We ran r2SCAN on r2SCAN+rVV10 geometries on a surface O atom (bonded to Si; accepting an H bond from N, accepting an H bond from O; level with the adsorbate-free surface's top heavy atom) beside reacted Zr(NMe2)4 (turned into C8H26N4Zr (with H2 from the slab, on O)) on α-cristobalite SiO2(101) surface with 4.9 single silanol groups per nm² (at a coverage of 0.61/nm²) (remark: other products may be lower) and found that its Bader charge of O (ground state) is -1.53 e and its Bader charge of O (with the core hole, counting its charge) is -0.85 e.